Calculations on Fe substituting for Co (site 3 of 3) in Co3NiSi4 (P4/mmm) (1 in 12) with GGA-PBEsol yield an electronic density of states near the Fermi level (within about 0.4 eV) of 0.644 states/eV per atom, a spin polarization near the Fermi level of -17.35 %, a total magnetization of the cell of 4.15 Bohr magnetons and a maximum site-projected spin moment of 0.907 Bohr magnetons.